Calculated properties

Crystal, Symmetry, Case, Method, Remark, Result
A15 niobium stannide, #223, "neutral Vac_Sn, 32-atom cell", r²SCAN, "doubtful: the average over energy may be far from the value at the Fermi level itself, and can even change the other way", density of states within about 0.4 eV of the Fermi level 1.138 states/eV per atom
IrCo(10-10) surface, #194, 4.6 Å film, GGA-PBE, not the ground state, surface energy 2.23 J/m2